{"formula": "InGa2Al3N6", "sg": "Cm", "xc": "DFT (PBEsol)", "average of the 4 shortest interatomic distances from the N site [Å]": 1.959}
{"formula": "ordered In1.5Ga1.5NAs2", "sg": "Pm", "xc": "DFT (PBEsol)", "average of the 4 shortest interatomic distances from the N site [Å]": 2.169}
{"formula": "In8N5Sb3", "sg": "Pm", "xc": "DFT (PBE)", "average of the 4 shortest interatomic distances from the N site [Å]": 2.273}
{"formula": "As4In5N", "sg": "Cm", "xc": "DFT (PBE)", "average of the 4 shortest interatomic distances from the N site [Å]": 2.288}
{"formula": "Al5GaNP5", "sg": "Cm", "xc": "DFT (PBE)", "average of the 4 shortest interatomic distances from the N site [Å]": 2.064}
{"formula": "GaIn5N6", "sg": "Cm", "xc": "DFT (PBE)", "average of the 4 shortest interatomic distances from the N site [Å]": 2.152}